{"compound": "the reaction HCN* → CH* + N* on Si-terminated tetragonal WSi2(112) precovered with 14.5 Si per nm²", "system": "1.24 nm² cell", "method": "RPBE//rev-vdW-DF2", "remark": "the surface itself rearranges; the search may have missed a lower arrangement of the layer", "reverse activation barrier from the separately adsorbed products [eV]": 2.14, "ETS relative to the gas-phase reactant [eV]": -0.71, "transition-state energy relative to that on the clean surface, both referenced to the gas phase [eV]": -0.84}
{"compound": "SiH3Cl(ad) → SiH3(ad) + Cl(ad) on Ni/Si-terminated NiSi(111) precovered with CO at 8.6 × 10¹⁴ cm⁻²", "system": "surface cell area 1.16 nm²", "method": "r²SCAN+rVV10//rev-vdW-DF2", "remark": "the same calculation in rev-vdW-DF2 missed its lab check on clean surfaces' barriers; the surface itself rearranges; the layer rearranges into a higher form than its reference, and a lower one may exist; the barrier may be too high, as the path starts above the reactants' lowest state", "reverse activation barrier from the separately adsorbed products [eV]": 2.63}
{"compound": "the reaction Si2H6* + Cl* → SiH3SiH2* + HCl* on Ru/Si-terminated CsCl-type RuSi(110) precovered with 7.2 Cl per nm²", "system": "0.97 nm² cell", "method": "rev-vdW-DF2", "remark": "this method missed its lab check on clean surfaces' barriers; an adsorbed state may be short-lived; the surface itself rearranges; an adsorbate has partly split; the barrier may be far too high, as the path may not begin at the reactant's lowest pose; the layer rearranges into a higher form than its reference, and a lower one may exist", "reverse activation barrier from the separately adsorbed products [eV]": 0.97}
{"compound": "H transfer to the surface (SiH2I2* → SiHI2* + H*) on the Si-terminated Mo3Si(110) slab with a preadsorbed Br layer of 7.4 atoms nm⁻²", "system": "surface cell area 1.35 nm²", "method": "rev-vdW-DF2", "remark": "this method missed its lab check on clean surfaces' barriers; the layer rearranges into a higher form than its reference, and a lower one may exist; an adsorbed state may be short-lived; only an estimate, as no saddle converged", "reverse activation barrier from the separately adsorbed products [eV]": 0.22}